LiLaRhH6 (space group No. 47)
functional: a learned potential, which relaxed it where DFT didn't
equilibrium volume predicted by a machine-learned interatomic potential: 10.91 Å³ per atom
ML-potential formation energy at its own relaxed geometry: -0.394 eV/atom
energy relative to competing phases after MLIP-only relaxation: 109 meV per atom

Li2HfTeO6 (space group No. 146)
functional: r2SCAN meta-GGA
calculated density: 6.52 g/cm³
energy of cohesion: 5.21 eV/atom

Li7PbSi2 (space group No. 65)
functional: r2SCAN meta-GGA
mean atomic volume: 15.8 Å³ per atom

BaPtAs (space group P-6m2)
functional: linear response in PBEsol
EPC constant λ: 0.97